First-principles data

H-terminated Si0.5Ge0.5(100)-(2×1) (one H per dimer atom), reaction SiH3Me → SiH2Me* + H* (opening one of the surface's Si-Ge bonds; SiH3Me = methylsilane), A = 1.22 nm² per cell
functional: r2SCAN+rVV10
remark: one random arrangement of the alloy
r(Si–Ge) for the bond formed, product structure: 2.39 angstrom
r(H–Si) for the bond formed, product structure: 1.49 angstrom

bare Ge(001)-2×1 surface, reaction SiH3Cl(g) → SiH3* + Cl* (dissociative adsorption; the two halves go to facing atoms of two dimer rows) at whichever two nearby dimer atoms give the lowest path (bare Ge and bare Ge), A = 2.56 nm² per surface cell
functional: r2SCAN+rVV10
d_Si-Ge (new bond, final state): 2.39 angstrom
d_Cl-Ge (new bond, final state): 2.22 angstrom